PET-OMat-S (machine-learned potential) run on Sc4Ni2ZnGa (R-3m) finished: isotropic shear modulus μ (Hill approximation) = 33.98 GPa, aggregate Young's modulus Y (VRH) = 90.54 GPa, C11 = 139.3 GPa, C12 = 69.26 GPa, C13 = 61.70 GPa, C33 = 146.1 GPa
r2SCAN run on SnSiC2 (R3m, rhombohedral) finished: cell length a = 3.316 Å, c-axis lattice parameter = 17.22 Å
r2SCAN+rVV10 run on Sn3GeSi6 (R3m), Al substituting for Sn (site 2 of 3), 1 in 12 finished: ΔE_sub = -0.10 eV
r2SCAN run on Cd6SSe2Te3 (Pmm2), neutral Te-on-Cd antisite (site 1 of 4), 24-atom cell finished: mean outward relaxation of the nearest neighbours around the defect = 0.153 Å, maximum change in position of a host atom = 0.445 Å
HSE06 run on MgAs4 (P2_1/c, monoclinic) finished: density = 4.624 g/cm3, average nearest-neighbor distance = 2.474 Å, cell length a = 5.368 Å, lattice constant b = 5.455 Å, c-axis lattice parameter = 8.032 Å, β (conventional cell) = 98.37 degrees; vs observed: MgAs4 (P41212): density 4.62 g/cm³
optB88-vdW run on Co2NiCuAl4 (Pmm2, orthorhombic), Pt substituting for Co (site 2 of 2), 1 in 8 finished: D(E) averaged from about 0.4 eV below to about 0.4 eV above EF = 0.403 states/eV per atom
r2SCAN run on Y8CuAs3Te4 (R-3m, rhombohedral), P substituting for Te (site 1 of 2), 1 in 8 finished: ΔE_sub = 0.00 eV
LDA run on Ti5IrGa2 (I4/mmm, tetragonal) finished: D(E) averaged from about 0.4 eV below to about 0.4 eV above EF = 0.882 states/eV per atom
PBEsol run on Ir4Ni5 (I4/mmm, tetragonal), (110) surface, 5.5 Å film finished: E_vac − EF = 5.27 eV
r2SCAN+D3(BJ) run on MgVI4 (R-3m) finished: maximum site-projected spin moment = 2.823 μB
HSE06 run on TiSiC2 (R3m, rhombohedral), (11-20) surface, 7.9 Å film (remark: doubtful: the cells may differ in a second way, such as a distortion that only some of them made, so their differences needn't come from the stated change) finished: calculated energy gap = 0.73 eV
r2SCAN run on Ca4Al3Si (Pmm2, orthorhombic), neutral vacancy on the Ca sublattice (next to 3 Al and 4 Si), 32-atom cell finished: D(E) averaged from about 0.4 eV below to about 0.4 eV above EF = 0.569 states/eV per atom
PBEsol run on Pb4Sn3S7 (Cm, monoclinic), Sb substituting for S (site 2 of 7), 1 in 21 finished: cell length a = 7.149 Å, lattice constant b = 4.144 Å, c-axis lattice parameter = 23.76 Å, average distance from the dopant site to its 6 nearest neighbors = 3.018 Å, ΔV_atom/V_atom = 0.849 %
AM05 run on Sr4Se3Te (Pmmm) (remark: doubtful: it includes the strain energy of another functional's geometry) finished: E_f = -1.94 eV per atom
vdW-DF2 run on Pd5Se4 (P21/c) finished: average volume per atom = 21.5 Å^3/atom
r2SCAN+rVV10 run on D019 WIr3 (P63/mmc), Zr substituting for W, 1 in 6 finished: D(E) averaged from about 0.4 eV below to about 0.4 eV above EF = 0.466 states/eV per atom
r2SCAN run on NiWO4 (P2_1/c, monoclinic), (001) surface, 10.0 Å film finished: surface energy γ = 0.99 J/m2
r2SCAN run on Tl3GaS4 (I422, tetragonal) finished: density = 6.613 g/cm3, average nearest-neighbor distance = 2.759 Å, cell length a = 7.723 Å, c-axis lattice parameter = 6.830 Å, average distance from Tl to its 4 nearest neighbors = 2.821 Å, average distance from Ga to its 4 nearest neighbors = 3.320 Å
r2SCAN+rVV10 run on rock salt NbC (Fm-3m, cubic), Al substituting for Nb, 1 in 27 finished: D(E) averaged from about 0.4 eV below to about 0.4 eV above EF = 0.342 states/eV per atom
r2SCAN run on Cs2KCrBr6 (Fm-3m, cubic), (110) surface, 15.7 Å film finished: magnetic moment = 0.30 μB/atom
r2SCAN+rVV10 run on NiCuAl2 (R3m, rhombohedral), (11-20) surface, 6.8 Å film finished: surface energy γ = 1.63 J/m2
PBEsol run on Na2AuCoO4 (Amm2), (010) surface, 9.0 Å film (remark: not the ground state) finished: magnetic moment = 0.25 μB/atom
rMS-RPBEl run on Ag6SnSb (P4/mmm, tetragonal), Pb substituting for Sn, 1 in 4 (remark: doubtful: it includes the strain energy of another functional's geometry) finished: ΔE_sub = 0.45 eV
PBEsol run on Ni4Cu (I4/m), (110) surface, 11.7 Å film finished: calculated energy gap = 0.00 eV